K2HfI6 (space group R-3) was studied in DFT (PBEsol), where its hole mass (harmonic mean over directions) equals 0.556 m_e.

Zn3S2Te (space group R3m) was studied in DFT (r2SCAN), where its hole mass (harmonic mean over directions) equals 0.311 m_e.

Within vdW-DF-C09, NaAlPoTe (space group Ima2) (remark: doubtful) is found to have a hole mass (harmonic mean over directions) of 0.584 m_e.

Within DFT (LDA), Fe3Ti2Si (space group P-3m1) is found to have a hole mass (harmonic mean over directions) of 0.350 m_e, a shear modulus (Hill average) of 144.1 GPa, a Young's modulus (Hill average) of 363.5 GPa, a highest zone-centre vibration of the computed cell of 349.4 cm⁻¹, a Poisson's ratio (Hill average) of 0.262 and a longitudinal speed of sound in a polycrystal of 7.899 km/s.